crystal	symmetry	case	theory	result
alpha-Al2O3	R-3c	Ca on Al's site next to F on O's site, charge +2, spin 1, about C1 symmetry, nucleus: Al with 6 O at 1.80 to 2.15 Å, 2.15 Å from the atom with the most spin	r2SCAN on HSE06 geometries	quadrupole coupling constant C_Q(²⁷Al) -6.91 MHz; Voronoi atomic spin population ρ -0.005 electrons
wurtzite aluminum nitride	#186	complex formed by a Be substitutional on Al and a Zn substitutional on Al (BeAl–ZnAl), charge -1, spin 1/2, about Cs symmetry, nucleus: Al with 4 N at 1.87 to 1.90 Å, 1.9 Å from the atom with the most spin, mean of 2 alike	HSE06	quadrupole coupling constant C_Q(²⁷Al) 3.58 MHz; η_EFG 0.52; Voronoi atomic spin population ρ -0.001 electrons; atomic s spin population ρ_s (PAW sphere) -0.003 electrons; atomic p spin population ρ_p (PAW sphere) -0.004 electrons; integrated d spin density inside the atomic PAW sphere 0.004 electrons